Computed values

Task: estimate the r²SCAN result for Ti2MnNiPt2Ga2 in P-4m2.
Answer: shortest Ti–Ni bond length 2.65 Å, shortest Ti–Pt bond length 2.65 Å, shortest Ni–Ga bond length 2.67 Å, shortest Pt–Ga bond length 2.67 Å and shortest Mn–Ga bond length 2.72 Å

Q: What does r2SCAN+rVV10 give for UHBr6 in P-1?
A: The shortest H–Br bond length is 1.71 Å and the shortest U–Br bond length is 2.63 Å.

Q: What does r²SCAN give for barium sulphate in I4_1/amd?
A: The shortest S–O bond length is 1.48 Å and the shortest Ba–O bond length is 2.80 Å.

Task: estimate the r2SCAN+U result for CrMn3Cs2F12 in R-3m.
Answer: shortest Cr–F bond length 1.91 Å, shortest Mn–F bond length 2.00 Å and shortest Cs–F bond length 3.24 Å

Q: What does r2SCAN+U+rVV10 give for (NH4)2MnCl4·2H2O in I-42m?
A: The shortest H–O bond length is 0.97 Å, the shortest N–H bond length is 1.03 Å, the shortest Mn–O bond length is 2.16 Å and the shortest H–Cl bond length is 2.26 Å.

Task: estimate the r2SCAN+rVV10 result for ScAgBaTe3 in Cmcm.
Answer: shortest Ag–Te bond length 2.75 Å, shortest Sc–Te bond length 3.01 Å and shortest Ba–Te bond length 3.46 Å

Q: What does r²SCAN give for RhZr4 in Cc?
A: The shortest Zr–Rh bond length is 2.72 Å and the closest Zr–Zr contact distance is 2.98 Å.

Q: What does r²SCAN give for NiCo8Fe2 in C2/m?
A: The shortest Fe–Co bond length is 2.43 Å, the closest Co–Co contact distance is 2.46 Å and the shortest Co–Ni bond length is 2.46 Å.

Q: What does r2SCAN+rVV10 give for CdInF3 in C2/m?
A: The shortest Cd–F bond length is 2.26 Å and the shortest In–F bond length is 2.40 Å.

Q: What does r2SCAN+rVV10 give for elpasolite NaCs2SbCl6?
A: The shortest Sb–Cl bond length is 2.64 Å, the shortest Na–Cl bond length is 2.70 Å and the shortest Cs–Cl bond length is 3.77 Å.

Task: estimate the r²SCAN result for ZnWNb2 in P4/mmm.
Answer: shortest Nb–W bond length 2.78 Å and shortest Nb–Zn bond length 2.78 Å

Task: estimate the r²SCAN result for GaNb5Sb2 in I4/mcm.
Answer: closest Ga–Ga contact distance 2.61 Å, closest Nb–Nb contact distance 2.61 Å, shortest Nb–Ga bond length 2.78 Å and shortest Nb–Sb bond length 2.80 Å

Q: What does r²SCAN give for Co2FeMn in Imm2?
A: The closest Co–Co contact distance is 2.43 Å, the shortest Fe–Co bond length is 2.45 Å and the shortest Mn–Co bond length is 2.47 Å.

Q: What does r²SCAN give for PuMn2Li3Se6 in C2/m?
A: The shortest Mn–Se bond length is 2.63 Å, the shortest Li–Se bond length is 2.69 Å and the shortest Pu–Se bond length is 2.81 Å.

Q: What does r2SCAN+U give for WTiFeO6 in P4_2nm?
A: The shortest W–O bond length is 1.90 Å, the shortest Ti–O bond length is 1.95 Å and the shortest Fe–O bond length is 2.08 Å.

Q: What does r²SCAN give for silver pyrotungstate in P-1?
A: The shortest W–O bond length is 1.71 Å and the shortest Ag–O bond length is 2.20 Å.

Q: What does r²SCAN give for Ta3VMo4 in P4/mmm?
A: The shortest V–Mo bond length is 2.70 Å and the shortest Ta–Mo bond length is 2.77 Å.

Task: estimate the r²SCAN result for Co2V4N in Fd-3m.
Answer: shortest V–N bond length 2.01 Å and shortest V–Co bond length 2.33 Å

Q: What does r²SCAN give for Rh5YAs2 in Immm?
A: The shortest Rh–As bond length is 2.34 Å and the shortest Y–As bond length is 3.10 Å.

Q: What does r2SCAN+rVV10 give for C11H10Cl2N2O4 in P-1?
A: The shortest C–Cl bond length is 1.73 Å.

Q: What does r²SCAN give for La2IrSi3 in Fmmm?
A: The shortest Ir–Si bond length is 2.38 Å, the shortest La–Ir bond length is 3.22 Å and the shortest La–Si bond length is 3.24 Å.

Q: What does r²SCAN give for LaNi2SnSb in P4/nmm?
A: The shortest Ni–Sb bond length is 2.52 Å, the shortest Ni–Sn bond length is 2.58 Å and the shortest La–Ni bond length is 3.31 Å.

Task: estimate the r²SCAN result for Al3Mo2V4 in C2/m.
Answer: shortest V–Mo bond length 2.53 Å, closest V–V contact distance 2.54 Å and shortest V–Al bond length 2.67 Å

Task: estimate the r2SCAN+U+rVV10 result for Cd3MnBr8 in R-3m.
Answer: shortest Mn–Br bond length 2.71 Å and shortest Cd–Br bond length 2.77 Å

Q: What does r²SCAN give for TiPtCuAu in I-4m2?
A: The shortest Pt–Cu bond length is 2.74 Å, the shortest Ti–Au bond length is 2.74 Å and the shortest Ti–Pt bond length is 2.74 Å.

Q: What does r²SCAN give for Sc2AsP in P4/mmm?
A: The shortest Sc–As bond length is 2.70 Å and the shortest Sc–P bond length is 2.70 Å.

Task: estimate the r²SCAN result for ZrTaZn4 in F-43m.
Answer: closest Zn–Zn contact distance 2.53 Å, shortest Ta–Zn bond length 2.98 Å and shortest Zr–Zn bond length 2.98 Å

Task: estimate the r2SCAN+rVV10 result for C16H6CoN10 in P2_1/c.
Answer: shortest C–H bond length 1.09 Å, shortest C–N bond length 1.15 Å, closest C–C contact distance 1.38 Å and shortest Co–N bond length 2.05 Å

Task: estimate the r2SCAN+rVV10 result for VAg3Se3S in R3m.
Answer: shortest V–S bond length 2.21 Å, shortest V–Se bond length 2.40 Å and shortest Ag–S bond length 2.46 Å

Q: What does r2SCAN+rVV10 give for UPb2K2Se6 in C2/m?
A: The shortest U–Se bond length is 2.69 Å, the shortest Pb–Se bond length is 3.01 Å and the shortest K–Se bond length is 3.27 Å.

Q: What does r²SCAN give for Ti4CuAg in P4/mmm?
A: The shortest Ti–Cu bond length is 2.69 Å, the closest Ti–Ti contact distance is 2.80 Å and the shortest Ti–Ag bond length is 2.91 Å.

Task: estimate the r²SCAN result for copper manganese arsenide in Pnma.
Answer: shortest Cu–As bond length 2.44 Å and shortest Mn–As bond length 2.56 Å